Compound; Space group; Theory; Remark; Formation energy per atom [eV atom⁻¹]
Al₃Nb₂Hf₃; P6₃/mcm, hexagonal; PBE; doubtful: it includes the strain energy of another functional's geometry; -0.34